{"formula": "RbAg3S2", "sg": "C2/m", "case": "point defect P_S (site 2 of 2), sublattice concentration 1/12", "xc": "PBEsol", "a-axis lattice constant [Å]": 15.85, "b [Å]": 4.197, "lattice parameter c [Å]": 8.758, "mean dopant-site bond length (CN = 4) [Å]": 2.446, "volume change per atom [%]": 0.350}
{"formula": "Y3NiSn5", "sg": "P31m", "case": "point defect Al_Sn (9-fold site), sublattice concentration 1/15", "xc": "r2SCAN", "a-axis lattice constant [Å]": 7.674, "lattice parameter c [Å]": 4.242, "mean dopant-site bond length (CN = 9) [Å]": 3.065, "volume change per atom [%]": -1.581}
{"formula": "CsLiTeCl6", "sg": "P312", "xc": "PBEsol", "a-axis lattice constant [Å]": 6.593, "lattice parameter c [Å]": 7.681, "density ρ [g/cm3]": 2.758, "mean nearest-neighbour (NN) spacing [Å]": 2.640, "average distance between Cl and its 2 nearest neighbours [Å]": 2.548}
{"formula": "Ca2HfO4", "sg": "Pbam", "xc": "HSE06", "a-axis lattice constant [Å]": 5.709, "b [Å]": 9.883, "lattice parameter c [Å]": 3.264, "density ρ [g/cm3]": 5.820, "mean nearest-neighbour (NN) spacing [Å]": 2.164, "shortest nearest-neighbor distance [Å]": 2.062}
{"formula": "MgC2", "sg": "P42/mnm", "case": "point defect Ru_Mg, x_Ru = 6.25%", "xc": "r2SCAN", "a-axis lattice constant [Å]": 3.918, "lattice parameter c [Å]": 4.883, "mean dopant-site bond length (CN = 2) [Å]": 2.042, "volume change per atom [%]": -1.930}
{"formula": "Ag2GeSeTe2", "sg": "Cm", "xc": "r2SCAN", "a-axis lattice constant [Å]": 7.535, "b [Å]": 13.26, "lattice parameter c [Å]": 7.066}
{"formula": "IrO2", "sg": "Pa-3", "case": "Se substituting for Ir, 6.25% Se", "xc": "r2SCAN", "a-axis lattice constant [Å]": 4.889, "mean dopant-site bond length (CN = 6) [Å]": 2.042, "volume change per atom [%]": 0.541}
{"formula": "B2 ScPd", "xc": "r2SCAN", "a-axis lattice constant [Å]": 3.295, "measured": "a = 3.282 Å (CsCl type)"}
{"formula": "BaBF5", "sg": "Pmn21", "case": "point defect Ge_B, sublattice concentration 1/4", "xc": "HSE06", "a-axis lattice constant [Å]": 5.015, "b [Å]": 8.993, "lattice parameter c [Å]": 4.553, "mean dopant-site bond length (CN = 4) [Å]": 1.812, "volume change per atom [%]": 5.054}
{"formula": "Be2H4BNO3F2", "sg": "R3", "xc": "HSE06+D3", "a-axis lattice constant [Å]": 4.431, "lattice parameter c [Å]": 19.19}
{"formula": "wurtzite ZnO", "case": "point defect Na_Zn, sublattice concentration 1/18", "xc": "r2SCAN", "a-axis lattice constant [Å]": 3.250, "lattice parameter c [Å]": 5.245, "mean dopant-site bond length (CN = 4) [Å]": 2.189, "volume change per atom [%]": 0.928}
{"formula": "Ba2RhPdGa", "sg": "P4/nmm", "xc": "r2SCAN", "a-axis lattice constant [Å]": 4.493, "lattice parameter c [Å]": 14.86, "density ρ [g/cm3]": 6.130, "mean nearest-neighbour (NN) spacing [Å]": 2.913, "shortest nearest-neighbor distance [Å]": 2.497}
{"formula": "MgCd2SeTe2", "sg": "P3m1", "case": "point defect Cl_Te (site 4 of 4), sublattice concentration 1/12", "xc": "r2SCAN", "a-axis lattice constant [Å]": 4.501, "lattice parameter c [Å]": 22.09}
{"formula": "SbGaSe2Te", "case": "sheet", "xc": "PBEsol", "a-axis lattice constant [Å]": 3.909, "b [Å]": 6.957, "vertical distance between the top and bottom atoms [Å]": 7.314}
{"formula": "Ta4AlC3", "sg": "P63/mmc", "case": "Cu substituting for Al, 16.7% Cu", "xc": "r2SCAN", "a-axis lattice constant [Å]": 3.121, "lattice parameter c [Å]": 24.14, "mean dopant-site bond length (CN = 12) [Å]": 2.982, "volume change per atom [%]": -0.385}
{"formula": "MnAu3Cu4", "sg": "Pmma", "case": "point defect Ga_Cu (site 1 of 2), sublattice concentration 1/16", "xc": "r2SCAN", "a-axis lattice constant [Å]": 8.886, "b [Å]": 5.597, "lattice parameter c [Å]": 4.623, "mean dopant-site bond length (CN = 12) [Å]": 2.749, "volume change per atom [%]": 0.778}